Simulation summary

At the r²SCAN+rVV10 on rescaled r²SCAN geometries level, P trapped at a vacancy in Rh (Fm-3m) (vacancies in equilibrium, under 1 bar of P2, if no compound forms) (remark: not checked against measurements; it has a very soft mode at the vacancy, so its vibrations are rough; beyond the dilute limit, so only a formal value) shows a log10 of the solubility in P atoms per host atom (100 °C) of 17.2, a log10 of the solubility in P atoms per host atom (400 °C) of 8.5 and a log10 of the solubility in P atoms per host atom (800 °C) of 4.5. According to RPBE on rescaled r²SCAN geometries, interstitial P in RuAl (Pm-3m, no. 221) (PH3/H2 atmosphere at 1 bar per gas, in the absence of compound formation) (remark: not checked against measurements) has a log10 of the solubility in P atoms per host atom (100 °C) of -36.8, a log10 of the solubility in P atoms per host atom (400 °C) of -20.2 and a log10 of the solubility in P atoms per host atom (800 °C) of -12.4. At the PBEsol on rescaled r²SCAN geometries level, the P–vacancy complex in W (Im-3m, no. 229) (exposed to PH3 and H2 at 1 bar each, equilibrium vacancy population, compound formation suppressed) (remark: not checked against measurements) shows a log10 of the solubility in P atoms per host atom (100 °C) of -9.7, a log10 of the solubility in P atoms per host atom (400 °C) of -4.6 and a log10 of the solubility in P atoms per host atom (800 °C) of -2.1. According to r²SCAN+rVV10 on rescaled r²SCAN geometries, interstitial P in Al3Sc (Pm-3m, no. 221) (PH3/H2 atmosphere at 1 bar per gas, in the absence of compound formation) (remark: not checked against measurements) has a log10 of the solubility in P atoms per host atom (100 °C) of -21.4, a log10 of the solubility in P atoms per host atom (400 °C) of -11.4 and a log10 of the solubility in P atoms per host atom (800 °C) of -6.6. According to PBEsol on rescaled r²SCAN geometries, P trapped at a vacancy in Cu (Fm-3m) (vacancies in equilibrium, under 1 bar of P2, if no compound forms) (remark: not checked against measurements; beyond the dilute limit, so only a formal value) has a log10 of the solubility in P atoms per host atom (100 °C) of 11.5, a log10 of the solubility in P atoms per host atom (400 °C) of 4.6 and a log10 of the solubility in P atoms per host atom (800 °C) of 1.5. At the r2SCAN level, interstitial P in TiSi2 (Fddd, no. 70) (P kicks out one Si and occupies its site, P2 partial pressure of 1 bar, neglecting compound formation) (remark: not checked against measurements; a lower, broken-up form of the interstitial isn't counted) shows a log10 of the solubility in P atoms per host atom (100 °C) of -21.4, a log10 of the solubility in P atoms per host atom (400 °C) of -13.6 and a log10 of the solubility in P atoms per host atom (800 °C) of -10.0. According to r²SCAN+rVV10 on rescaled r²SCAN geometries, interstitial P in Ir (Fm-3m) (under 1 bar of P2, if no compound forms) (remark: not checked against measurements; the small cell strains the interstitial, raising its energy) has a log10 of the solubility in P atoms per host atom (100 °C) of -36.5, a log10 of the solubility in P atoms per host atom (400 °C) of -22.6 and a log10 of the solubility in P atoms per host atom (800 °C) of -16.1. At the r²SCAN+rVV10 on rescaled r²SCAN geometries level, the P–vacancy complex in Ru (P63/mmc, no. 194) (exposed to PH3 and H2 at 1 bar each, equilibrium vacancy population, compound formation suppressed) (remark: not checked against measurements; beyond the dilute limit, so only a formal value) shows a log10 of the solubility in P atoms per host atom (100 °C) of 0.8, a log10 of the solubility in P atoms per host atom (400 °C) of 1.4 and a log10 of the solubility in P atoms per host atom (800 °C) of 1.8. According to r2SCAN, interstitial P in NiAl (Pm-3m) (under 1 bar each of PH3 and H2, if no compound forms) (remark: not checked against measurements) has a log10 of the solubility in P atoms per host atom (100 °C) of -55.7, a log10 of the solubility in P atoms per host atom (400 °C) of -30.2 and a log10 of the solubility in P atoms per host atom (800 °C) of -18.2. According to r2SCAN, the P–vacancy complex in Mo (Im-3m, no. 229) (exposed to PH3 and H2 at 1 bar each, equilibrium vacancy population, compound formation suppressed) (remark: not checked against measurements; beyond the dilute limit, so only a formal value) has a log10 of the solubility in P atoms per host atom (100 °C) of 1.6, a log10 of the solubility in P atoms per host atom (400 °C) of 1.6 and a log10 of the solubility in P atoms per host atom (800 °C) of 1.8.